atomic carbon occupying a subsurface interstice of the stepped Mo(321) facet (1.8 C atoms/nm², most stable site up to 2.15 Å deep) was studied in rev-vdW-DF2 (remark: this method missed its lab check on pure metals), where its carbon absorption energy from CH4 gas with release of 2 H2 to the gas phase (positive = endothermic) equals 1.69 eV and its energy relative to the C adatom equals 0.70 eV. subsurface interstitial H under the ferromagnetic Ni(111) surface (2.1 H atoms/nm², most stable site up to 2.15 Å deep) was studied in RPBE on rescaled rev-vdW-DF2 geometries (remark: the same calculation in rev-vdW-DF2 missed its lab check on pure metals), where its E_abs(H) vs. ½ H2(g) (exothermic if < 0) equals 0.26 eV and its energy relative to the H adatom equals 0.64 eV. subsurface interstitial Cl under the Ni/Si-terminated NiSi(010) surface (axes b < a < c, 1.7 Cl atoms/nm², most stable site 2.15 to 4.3 Å deep) was studied in RPBE on rescaled rev-vdW-DF2 geometries (remark: the same calculation in rev-vdW-DF2 missed its lab check on pure metals; a host atom moved far off its site; metastable, as a structure with a displaced host atom lies over 1 eV lower), where its energy change on inserting one Cl atom into the solid from gaseous HCl with evolution of ½ H2 gas (negative if energy is released) equals 5.89 eV and its energy relative to the Cl adatom equals 6.87 eV. subsurface interstitial H under the Al/Sc-terminated Al3Sc(111) surface (1.1 H atoms/nm², most stable site 2.15 to 4.3 Å deep) was studied in r2SCAN+rVV10 on rescaled rev-vdW-DF2 geometries (remark: the same calculation in rev-vdW-DF2 missed its lab check on pure metals), where its E_abs(H) vs. ½ H2(g) (exothermic if < 0) equals 0.45 eV and its energy relative to the H adatom equals 0.98 eV. Within rev-vdW-DF2, subsurface H interstitial at the Si-terminated CoSi2(111) surface (2.0 H atoms/nm², most stable site 2.58 to 5.16 Å deep) (remark: this method missed its lab check on pure metals; the thin clean slab is slightly more stable with its upper planes slid) is found to have an E_abs(H) vs. ½ H2(g) (exothermic if < 0) of 0.87 eV and an energy relative to the H adatom of 1.23 eV. Within r2SCAN+rVV10 on rescaled rev-vdW-DF2 geometries, subsurface C interstitial in Rh(100) (1.7 C atoms/nm², most stable site 2.15 to 4.3 Å deep) (remark: the same calculation in rev-vdW-DF2 missed its lab check on pure metals) is found to have a carbon absorption energy from CH4 gas with release of 2 H2 to the gas phase (positive = endothermic) of 2.19 eV and an energy relative to the C adatom of 1.53 eV. Within r2SCAN+rVV10 on rescaled rev-vdW-DF2 geometries, subsurface interstitial H under the Si-terminated MnP-type RhSi(011) surface (axes b < a < c, 1.3 H atoms/nm², most stable site up to 2.15 Å deep) (remark: the same calculation in rev-vdW-DF2 missed its lab check on pure metals) is found to have an E_abs(H) vs. ½ H2(g) (exothermic if < 0) of 0.56 eV and an energy relative to the H adatom of 0.89 eV. Within BEEF-vdW on rescaled rev-vdW-DF2 geometries, subsurface O interstitial at the Al-terminated Al3Ta(110) surface (1.4 O atoms/nm², most stable site up to 2.15 Å deep) (remark: the same calculation in rev-vdW-DF2 missed its lab check on pure metals) is found to have an oxygen absorption energy from H2O gas with release of H2 gas (positive = endothermic) of 0.61 eV and an energy relative to the O adatom of 2.15 eV. Within r2SCAN+rVV10 on rescaled rev-vdW-DF2 geometries, subsurface O interstitial in Ru(10-10) (1.4 O atoms/nm², most stable site up to 2.15 Å deep) (remark: the same calculation in rev-vdW-DF2 missed its lab check on pure metals) is found to have an oxygen absorption energy from H2O gas with release of H2 gas (positive = endothermic) of 3.24 eV and an energy relative to the O adatom of 3.71 eV. Within BEEF-vdW on rescaled rev-vdW-DF2 geometries, a subsurface H interstitial in RhAl(110) (Al/Rh termination) (1.3 H atoms/nm², most stable site 2.15 to 4.3 Å deep) (remark: the same calculation in rev-vdW-DF2 missed its lab check on pure metals) is found to have an E_abs(H) vs. ½ H2(g) (exothermic if < 0) of 1.31 eV and an energy relative to the H adatom of 1.56 eV. subsurface C interstitial in Ir(111) (1.7 C atoms/nm², most stable site up to 2.15 Å deep) was studied in rev-vdW-DF2 (remark: this method missed its lab check on pure metals), where its carbon absorption energy from CH4 gas with release of 2 H2 to the gas phase (positive = endothermic) equals 2.83 eV and its energy relative to the C adatom equals 1.36 eV. a subsurface O interstitial in CoSi(100) (Co/Si termination) (1.3 O atoms/nm², most stable site up to 2.15 Å deep) was studied in r2SCAN+rVV10 on rescaled rev-vdW-DF2 geometries (remark: the same calculation in rev-vdW-DF2 missed its lab check on pure metals; the slab may have a lower magnetic state; the clean slab may be magnetic), where its oxygen absorption energy from H2O gas with release of H2 gas (positive = endothermic) equals 2.45 eV. Within r2SCAN+rVV10 on rescaled rev-vdW-DF2 geometries, subsurface interstitial B under the Ru/Si-terminated CsCl-type RuSi(110) surface (1.4 B atoms/nm², most stable site 2.15 to 4.3 Å deep) (remark: the same calculation in rev-vdW-DF2 missed its lab check on pure metals) is found to have an energy change on absorbing one boron atom from BH3 gas, leaving 3/2 H2 in the gas phase (negative if energy is released) of 1.07 eV and an energy relative to the B adatom of 1.01 eV. subsurface N interstitial at the Si-terminated NiSi2(111) surface (2.0 N atoms/nm², most stable site 2.58 to 5.16 Å deep) was studied in BEEF-vdW on rescaled rev-vdW-DF2 geometries (remark: the same calculation in rev-vdW-DF2 missed its lab check on pure metals; a whole plane shifted sideways, so it may depend on the slab's size), where its energy change on absorbing one nitrogen atom from NH3 gas, leaving 3/2 H2 in the gas phase (negative if energy is released) equals 2.26 eV and its energy relative to the N adatom equals 0.78 eV. subsurface interstitial C under the Pd(100) surface (1.6 C atoms/nm², most stable site up to 2.15 Å deep) was studied in BEEF-vdW on rescaled rev-vdW-DF2 geometries (remark: the same calculation in rev-vdW-DF2 missed its lab check on pure metals), where its carbon absorption energy from CH4 gas with release of 2 H2 to the gas phase (positive = endothermic) equals 1.45 eV and its energy relative to the C adatom equals 0.34 eV. Within RPBE on rescaled rev-vdW-DF2 geometries, subsurface O interstitial in Cu(111) (2.0 O atoms/nm², most stable site 2.15 to 4.3 Å deep) (remark: the same calculation in rev-vdW-DF2 missed its lab check on pure metals) is found to have an oxygen absorption energy from H2O gas with release of H2 gas (positive = endothermic) of 2.73 eV and an energy relative to the O adatom of 1.75 eV. Within RPBE on rescaled rev-vdW-DF2 geometries, subsurface H interstitial at the Si-terminated Mo3Si(110) surface (1.5 H atoms/nm², most stable site up to 2.15 Å deep) (remark: the same calculation in rev-vdW-DF2 missed its lab check on pure metals) is found to have an E_abs(H) vs. ½ H2(g) (exothermic if < 0) of 0.82 eV and an energy relative to the H adatom of 0.77 eV. Within rev-vdW-DF2, a subsurface O interstitial in IrAl(110) (Al/Ir termination) (2.0 O atoms/nm², most stable site up to 2.15 Å deep) (remark: this method missed its lab check on pure metals) is found to have an oxygen absorption energy from H2O gas with release of H2 gas (positive = endothermic) of 2.99 eV and an energy relative to the O adatom of 3.39 eV. subsurface interstitial O under the Al-terminated Al3Ti(110) surface (1.4 O atoms/nm², most stable site 2.15 to 5 Å deep) was studied in rev-vdW-DF2 (remark: this method missed its lab check on pure metals), where its oxygen absorption energy from H2O gas with release of H2 gas (positive = endothermic) equals -0.40 eV and its energy relative to the O adatom equals 1.58 eV. subsurface interstitial O under the Al-terminated γ-TiAl(110) surface (indices of the four-atom cell, 1.5 O atoms/nm², most stable site up to 2.15 Å deep) was studied in RPBE on rescaled rev-vdW-DF2 geometries (remark: the same calculation in rev-vdW-DF2 missed its lab check on pure metals), where its oxygen absorption energy from H2O gas with release of H2 gas (positive = endothermic) equals -0.76 eV and its energy relative to the O adatom equals 0.72 eV. Within RPBE on rescaled rev-vdW-DF2 geometries, subsurface interstitial N under the Si-terminated hexagonal MoSi2(10-11) surface (1.4 N atoms/nm², most stable site 2.15 to 4.3 Å deep) (remark: the same calculation in rev-vdW-DF2 missed its lab check on pure metals) is found to have an energy change on absorbing one nitrogen atom from NH3 gas, leaving 3/2 H2 in the gas phase (negative if energy is released) of 3.29 eV and an energy relative to the N adatom of 2.57 eV. Within rev-vdW-DF2, subsurface interstitial P under the Al(111) surface (2.0 P atoms/nm², most stable site 2.15 to 4.3 Å deep) (remark: this method missed its lab check on pure metals; a host atom moved far off its site; metastable, as a structure with a displaced host atom lies lower) is found to have an energy change on absorbing one phosphorus atom from PH3 gas, leaving 3/2 H2 in the gas phase (negative if energy is released) of 0.89 eV and an energy relative to the P adatom of 1.90 eV. Within BEEF-vdW on rescaled rev-vdW-DF2 geometries, subsurface B interstitial at the Al-terminated θ-CuAl2(001) surface (1.4 B atoms/nm², most stable site 2.15 to 4.3 Å deep) (remark: the same calculation in rev-vdW-DF2 missed its lab check on pure metals) is found to have an energy change on absorbing one boron atom from BH3 gas, leaving 3/2 H2 in the gas phase (negative if energy is released) of 0.19 eV and an energy relative to the B adatom of 0.20 eV. subsurface interstitial N under the Si-terminated tetragonal WSi2(112) surface (1.2 N atoms/nm², most stable site 2.15 to 4.3 Å deep) was studied in BEEF-vdW on rescaled rev-vdW-DF2 geometries (remark: the same calculation in rev-vdW-DF2 missed its lab check on pure metals), where its energy change on absorbing one nitrogen atom from NH3 gas, leaving 3/2 H2 in the gas phase (negative if energy is released) equals 2.94 eV and its energy relative to the N adatom equals 2.98 eV.